DFT results

Calculations on Ge2InSbTe5 in P3m1 (+1.6% strain applied along the [1-100] axis) with r2SCAN yield an average DOS within approximately ±0.2 eV of the Fermi level of 0.266 states/eV per atom.
With r2SCAN, we obtain for CrW3C2N2 in Fmm2 (under biaxial strain of -1.2% in the (001) plane) an average DOS within approximately ±0.2 eV of the Fermi level of 0.364 states/eV per atom, an energy difference ΔE with respect to the unstrained lattice of 8.233 meV/atom and a mean biaxial stress (tension positive) of -11.51 GPa.